Computed values

1. CoNi8 [I4/mmm], Al substituting for Ni (next to 1 Co and 11 Ni), 1 in 24: r²SCAN density of states within about 0.4 eV of the Fermi level 1.036 states/eV per atom, spin polarisation near the Fermi level -70.65 %, net spin moment of the cell 21.18 μB, largest spin moment on one atom 2.057 μB
2. KRbCl₂ [Fm3̄m, no. 225], (110) face, 8.1 Å film: HSE06 electron affinity 1.04 eV
3. MgIn8 [I4/mmm], (001) surface, 9.8 Å film: r²SCAN (remark: doubtful) surface energy 0.32 J/m2
4. Y₄CS₃ [I4/mmm, no. 139], (100) face, 5.4 Å film: HSE06 (remark: doubtful: it includes the strain energy of another functional's geometry) surface energy 0.67 J/m2
5. HfLaSbO₆ [P312, no. 149]: PBEsol static dielectric constant 17.1
6. Al₄NiLa₂Ge₂ [I4/mmm, no. 139], (101) face, 4.1 Å film: HSE06 density of states within about 0.2 eV of the Fermi level 0.719 states/eV per atom
7. Fe2P-type Pt₂Ge [P6̄2m, no. 189]: r²SCAN lattice constant a 6.721 Å, lattice constant c 3.560 Å, density 16.55 g/cm³, mean distance to the nearest neighbour 2.482 Å, mean distance from Pt to its 10 nearest neighbours 2.775 Å; vs experiment: a = 6.683, c = 3.527 Å (Fe2P type)
8. RhYSb [F4̄3m, no. 216], Lu incorporated on the Y sublattice (Lu_Y), 1 in 8: r²SCAN lattice constant a 6.511 Å, mean distance from the doped site to its 4 nearest neighbours 2.789 Å, change in volume per atom -0.472 %
9. FeK₂GeTe₄ [I4̄2m, no. 121], Cu incorporated on the Fe sublattice (Cu_Fe), 1 in 4: r2SCAN+rVV10 net spin moment of the cell 13 μB, largest spin moment on one atom 3.573 μB
10. YZrZn [Cmcm], neutral Zr interstitial, 36-atom cell: PBEsol density of states within about 0.4 eV of the Fermi level 0.886 states/eV per atom
11. SnFe₂U₂ [P4/mbm, no. 127], (100) face, 10.8 Å film: PBEsol work function 3.51 eV
12. Mg2Cd2SeTe3 [R3m], Hg substituting for Cd (next to 4 Te), 1 in 8: PBEsol substitution energy 0.52 eV
13. Bi₃SbS₆, (110) surface slab, about 8 Å thick (on the ordered crystal's own axes), with Se for the outermost S: PBEsol ionization energy 5.17 eV
14. Fe3Ni4Ga [I4/mmm], (100) surface, 8.8 Å film: r²SCAN work function 4.62 eV
15. Hf2SnGeO8 [I-4m2]: HSE06 density 7.688 g/cm³, mean distance to the nearest neighbour 1.877 Å, lattice constant a 6.700 Å, lattice constant c 6.507 Å, mean distance from Ge to its 4 nearest neighbours 1.750 Å, mean distance from Sn to its 4 nearest neighbours 1.912 Å
16. Ni₂ZrSi₂ [I4/mmm, no. 139], As incorporated on the Ni sublattice (As_Ni), 1 in 10: r2SCAN+rVV10 density of states within about 0.4 eV of the Fermi level 0.422 states/eV per atom